DFT results

Compound	Symmetry	Case	Functional	Lowest Γ-point phonon frequency excluding acoustic modes (imaginary reported as negative) [cm⁻¹]
SrOBr	C2/m	at 6 GPa	rVV10	89.24